According to LDA, the (100) surface of Al6AsSb5 in C2 (12.9 Å film) has a valence band maximum below the vacuum level of 5.10 eV. According to PBEsol, Ca6HfO8 in Fm-3m has a bulk elastic modulus of 108 GPa. According to PBEsol, S substituting for N (S_N) (next to 3 Hf and 3 Zr) in Hf2N5VZr2 in R-3m (1 in 20) (remark: doubtful) has a spin polarisation near the Fermi level of 7.50 %. According to HISS, Cd2Ge4Mn3Re3 in Cmmm has a N(E) within ~0.4 eV of E_F of 0.370 states/eV per atom, a spin polarisation near the Fermi level of -38.12 % and a largest local spin magnetic moment μ_spin of 4.153 Bohr magnetons. According to r2SCAN, AlFe2GaRh2Ti2 in P-4m2 has an a of 4.190 Å and a lattice parameter c of 5.926 Å. According to rVV10, MgO4Sn2Zn in Pm has a calculated maximum bandgap in the neighbourhood of the Fermi energy of 1.754 eV and a calculated highest occupied to lowest unoccupied eigenvalue gap of 1.754 eV. At the WC level, As3Cd2PPbSn in P1 shows an atomic volume of 28.4 Å³ per atom. According to r2SCAN, Ga substituting for Si (Ga_Si) (site 7 of 7) in GeSi13 in Cm (1 in 65) (remark: doubtful) has a substitution energy E_sub of 0.44 eV.